Compound  Symmetry  Method  Lowest photon energy with direct absorption coefficient α_dir ≥ 1 μm⁻¹ [eV]  Calculated onset–gap separation (E_onset − E_gap) [eV]  Lowest photon energy with direct absorption coefficient α_dir ≥ 10 μm⁻¹ [eV]  Coefficient of direct absorption for 589 nm light [per μm]  Ideal solar cell efficiency for a 0.5 μm thick absorber with direct absorption only [%]
C4H14Cl2N2O6Zn  #15  r2SCAN+rVV10 shifted to the HSE06 gap  6.26  0.10  7.08  0.00  0.0